{"compound": "CaMg2S3", "space_group": "P-3m1", "system": "neutral Mg self-interstitial, 24-atom cell", "method": "r²SCAN", "remark": "doubtful: the moment doesn't fit the electron count, so bands are partly filled on this k-mesh", "net spin moment of the cell [μB]": 1.778, "largest spin moment on one atom [μB]": 0.194}
{"compound": "tetragonal scheelite BiVO4", "space_group": "I41/a", "system": "Te substituting for V, 1 in 4", "method": "r²SCAN", "net spin moment of the cell [μB]": 1, "largest spin moment on one atom [μB]": 0.207}
{"compound": "scheelite-type CaMoO4", "space_group": "I41/a", "system": "Gd substituting for Ca, 1 in 4", "method": "GGA-PBEsol", "net spin moment of the cell [μB]": 7.997, "largest spin moment on one atom [μB]": 6.836}
{"compound": "AgFeS2", "space_group": "I-42d", "system": "neutral S-on-Ag antisite, 40-atom cell", "method": "r2SCAN-L", "net spin moment of the cell [μB]": 1, "largest spin moment on one atom [μB]": 3.249}
{"compound": "RbCrS2O8", "space_group": "P-3", "system": "vanadium incorporated on the S sublattice, 1 in 6", "method": "r2SCAN+rVV10", "net spin moment of the cell [μB]": 8, "largest spin moment on one atom [μB]": 2.251}
{"compound": "MgZn2S3", "space_group": "P6_3mc", "system": "neutral Zn vacancy (site 2 of 2), 36-atom cell", "method": "r²SCAN", "net spin moment of the cell [μB]": 2, "largest spin moment on one atom [μB]": 0.338}
{"compound": "Rb2CrH5", "space_group": "P4/mmm", "system": "Ni incorporated on the Cr sublattice, 1 in 4", "method": "GGA-PBEsol", "remark": "not the ground state", "net spin moment of the cell [μB]": 10, "largest spin moment on one atom [μB]": 2.434}
{"compound": "Hf3Zr2SSe9", "space_group": "P3m1", "system": "Sb substituting for Se (site 1 of 9), 1 in 36", "method": "r²SCAN", "remark": "doubtful: the moment doesn't fit the electron count, so bands are partly filled on this k-mesh", "net spin moment of the cell [μB]": 0.556, "largest spin moment on one atom [μB]": 0.194}
{"compound": "InRhF6", "space_group": "C2/m", "system": "neutral F vacancy (site 1 of 2), 32-atom cell", "method": "TASK", "net spin moment of the cell [μB]": 1, "largest spin moment on one atom [μB]": 0.789}
{"compound": "moissanite-6H (silicon carbide)", "system": "Mo incorporated on the Si sublattice (site 1 of 3), 4.17% Mo", "method": "r2SCAN+rVV10", "net spin moment of the cell [μB]": 2, "largest spin moment on one atom [μB]": 1.084}
{"compound": "yttrium orthoaluminate perovskite", "system": "H incorporated on the O sublattice (5-fold site), 8.33% H", "method": "revTPSS", "net spin moment of the cell [μB]": 1, "largest spin moment on one atom [μB]": 0.233}
{"compound": "Gd5Sb3", "space_group": "P6_3/mcm", "system": "neutral Sb self-interstitial, 32-atom cell", "method": "r²SCAN", "remark": "doubtful", "net spin moment of the cell [μB]": 154.9}
{"compound": "Rb2MgFeH6", "space_group": "P-3m1", "system": "neutral H vacancy, 60-atom cell", "method": "B1WC", "net spin moment of the cell [μB]": 1}
{"compound": "HfRhNi2", "space_group": "P4/mmm", "system": "Cu substituting for Rh, 1 in 8", "method": "r²SCAN", "remark": "doubtful: two programs disagree under PBEsol", "net spin moment of the cell [μB]": 3.23}
{"compound": "Ruddlesden-Popper Ba2ZrO4", "space_group": "I4/mmm", "system": "Ir substituting for Zr, 1 in 5", "method": "MS0", "net spin moment of the cell [μB]": 1, "largest spin moment on one atom [μB]": 0.616}
{"compound": "Na3Sn2F6Cl", "space_group": "R-3c", "system": "Bi incorporated on the Sn sublattice, 1 in 4", "method": "r²SCAN", "remark": "doubtful: the k-mesh, or the interpolation on it, may be too coarse", "net spin moment of the cell [μB]": 0.500, "largest spin moment on one atom [μB]": 0.057}
{"compound": "BiRhF6", "space_group": "R-3", "system": "Hf substituting for Bi, 1 in 4", "method": "MS-B86bl", "net spin moment of the cell [μB]": 1, "largest spin moment on one atom [μB]": 0.283}
{"compound": "CsRb4F5", "space_group": "C2/m", "system": "neutral F vacancy (next to 1 Cs and 5 Rb), 30-atom cell", "method": "r²SCAN", "net spin moment of the cell [μB]": 1, "largest spin moment on one atom [μB]": 0.026}
{"compound": "CuGaW2O8", "space_group": "C2/c", "system": "Zn substituting for Ga, 1 in 4", "method": "r²SCAN", "net spin moment of the cell [μB]": 1, "largest spin moment on one atom [μB]": 0.274}
{"compound": "InGa5PAs5", "space_group": "P2", "system": "Cd incorporated on the Ga sublattice (site 2 of 3), 1 in 10", "method": "r²SCAN", "remark": "doubtful", "net spin moment of the cell [μB]": 0.331, "largest spin moment on one atom [μB]": 0.045}
{"compound": "Rb2NaAsF6", "space_group": "Fm-3m", "system": "Cd incorporated on the Na sublattice, 1 in 4", "method": "HSE", "remark": "doubtful", "net spin moment of the cell [μB]": 0.000, "largest spin moment on one atom [μB]": 0.000}
{"compound": "cotunnite hafnium oxide", "system": "Cu incorporated on the Hf sublattice, 1 in 16", "method": "PBEsol+U", "remark": "doubtful: the moment doesn't fit the electron count, so bands are partly filled on this k-mesh", "net spin moment of the cell [μB]": 1.918, "largest spin moment on one atom [μB]": 0.818}
{"compound": "Ga3Al5P4As4", "space_group": "R3m", "system": "neutral P vacancy (site 3 of 4), 48-atom cell", "method": "B3LYP", "remark": "doubtful", "net spin moment of the cell [μB]": 0.500, "largest spin moment on one atom [μB]": 0.055}
{"compound": "LiBaBO3", "space_group": "P21/c", "system": "Zn substituting for B, 1 in 8", "method": "r2SCAN+rVV10", "net spin moment of the cell [μB]": 1, "largest spin moment on one atom [μB]": 0.311}
{"compound": "CaTlTeI", "space_group": "R3m", "system": "neutral I self-interstitial, 28-atom cell", "method": "rVV10", "remark": "doubtful", "net spin moment of the cell [μB]": 0.250, "largest spin moment on one atom [μB]": 0.085}
{"compound": "Mg2Cd3S4Se", "space_group": "Imm2", "system": "P incorporated on the S sublattice (site 2 of 4), 1 in 20", "method": "GGA-PBEsol", "net spin moment of the cell [μB]": 1, "largest spin moment on one atom [μB]": 0.311}
{"compound": "Cd4OF6", "space_group": "P4_2/nmc", "system": "S incorporated on the F sublattice (site 1 of 2), 1 in 24", "method": "HLE16", "net spin moment of the cell [μB]": 0.998, "largest spin moment on one atom [μB]": 0.541}
{"compound": "Sr2FeNbO6 (strontium iron niobate)", "space_group": "P2_1/c", "system": "neutral antisite Sr on the Nb sublattice, 40-atom cell", "method": "GGA-PBEsol", "remark": "not the ground state", "net spin moment of the cell [μB]": 14.93}
{"compound": "antifluorite lithium oxide", "system": "Si incorporated on the O sublattice, 1 in 16", "method": "HSE", "net spin moment of the cell [μB]": 2, "largest spin moment on one atom [μB]": 0.519}
{"compound": "MgVO3", "space_group": "Cmcm", "system": "Mo substituting for V, 1 in 6", "method": "r2SCAN+rVV10", "net spin moment of the cell [μB]": 5, "largest spin moment on one atom [μB]": 0.804}
{"compound": "CuGa2AsS2", "space_group": "I-4m2", "system": "Ge incorporated on the Ga sublattice, 1 in 10", "method": "WC", "remark": "doubtful: the moment doesn't fit the electron count, so bands are partly filled on this k-mesh", "net spin moment of the cell [μB]": 0.643, "largest spin moment on one atom [μB]": 0.127}
{"compound": "Rb2KTeH", "space_group": "P4/mmm", "system": "As incorporated on the Te sublattice, 1 in 8", "method": "GGA-PBEsol", "net spin moment of the cell [μB]": 1, "largest spin moment on one atom [μB]": 0.748}